Within HSE06-D3(BJ)//r2SCAN+rVV10, the reaction RuO2(OH)(μ-O)* + H2 → RuHO2(μ-O)* + H2O on methylated amorphous SiO2 (a model of SiOCH), with 2.8 Si-CH3 and 1.4 OH per nm², carrying the product of C-H* + RuO4 → C-(RuO4·H)* (supercell area of 1.45 nm²) (remark: not checked against measurements; one patch of a glass that a learned potential made; the slab may have a lower form) is found to have an activation barrier (from the adsorbed state) of 1.39 eV, a transition-state energy (relative to the separated reactants) of 1.30 eV and a reaction energy (from the separated reactants to the separated products) of -0.27 eV. The reaction Si3H8(g) + H* → Si2H5* + SiH4(g) (exchange with a surface group; the molecule's Si atom gives one of its own H atoms to the leaving group, and takes the surface's) at a surface Si atom at a step's edge on hydrogen-terminated Si(001)-2×1 surface with SB steps in the non-rebonded configuration (surface supercell of 4.73 nm²) was studied in HSE06-D3(BJ)//r2SCAN+rVV10 (remark: not checked against measurements), where its activation barrier (from the adsorbed state) equals 1.59 eV, its transition-state energy (relative to the separated reactants) equals 1.02 eV, its reverse barrier (from the adsorbed products) equals 1.65 eV and its overall barrier (largest rise from any state to a later one, desorption included) equals 1.59 eV. Within r2SCAN+rVV10, the etch step (*N)3Si(NH2) + HF(g) + H2O(g) → (*N)2SiF(NH2) + *NH + H2O(g) (HF breaking the Si-N back bond, with H2O as the proton's relay) on a-Si<sub>3</sub>N<sub>4</sub> surface at coverages of 4.3 nm⁻² for NH<sub>2</sub> and 4.3 nm⁻² for NH (reacting Si initially has N nearest neighbors at 1.73, 1.73, 1.79 and 1.79 Å and loses its bond to the one at 1.79 Å, 1.16 nm² cell) (remark: this method missed its lab check on barriers; a higher saddle may lie on the way; a lower path may exist; its edge-sharing tetrahedra may be unusually reactive; one patch of a glass that a learned potential made; one site of one small amorphous model; the surface is metastable, as it has a lower form) is found to have an activation barrier (from the adsorbed state) of 1.20 eV, a transition-state energy (relative to the separated reactants) of -0.54 eV and a reverse barrier (from the adsorbed products) of 0.66 eV. The reaction F* + H* → HF(g) (recombinative desorption) at the two atoms of one dimer (Ge-F and Ge-H) on otherwise H-covered Si(001)-2×1 (2.36 nm² cell) was studied in r2SCAN+rVV10 (remark: this method missed its lab check on barriers), where its activation barrier equals 1.83 eV, its reverse barrier (from the adsorbed products) equals 0.27 eV and its overall barrier (largest rise from any state to a later one, desorption included) equals 1.89 eV.